{"compound": "Ag2La2Si3O10", "space_group": "I4/mmm, #139", "method": "MACE-MPA-0 (machine-learned potential)", "E_f [eV/atom]": -2.50}
{"compound": "Hf5VC4", "space_group": "P-3m1, #164", "method": "DFT-PBEsol", "remark": "doubtful: the k-mesh, or the interpolation on it, may be too coarse", "near-Fermi-level density of states (DOS, window half-width ≈ 0.2 eV) [states/eV per atom]": 0.335}
{"compound": "InGaN2", "space_group": "Cm, #8", "system": "-1.5% axial strain in the [010] direction", "method": "GLLB-SC", "orientationally averaged effective hole mass (harmonic average) [m_e]": 0.345}
{"compound": "CsNaMnH6", "space_group": "F-43m, #216", "method": "DFT-PBEsol", "remark": "doubtful", "lowest optical phonon frequency at Γ (imaginary shown as negative) [cm⁻¹]": -346.9}
{"compound": "TaNbO5", "space_group": "Pmn2_1, #31", "system": "under biaxial strain of -0.75% in the (010) plane", "method": "HSE06@PBE", "calculated energy band gap [eV]": 4.11}
{"compound": "Cd7S5Se2", "space_group": "I-4m2", "method": "DFT (LDA)", "remark": "doubtful: it includes the strain energy of another functional's geometry", "E_f [eV/atom]": -0.62}
{"compound": "Pd2TeSeS2", "space_group": "P2_1, #4", "system": "at p = 4 GPa", "method": "rVV10", "V/N [Å^3/atom]": 20.0}
{"compound": "Al3B5N8", "space_group": "Pmm2, #25", "method": "PBE0@PBE", "calculated energy band gap [eV]": 4.82}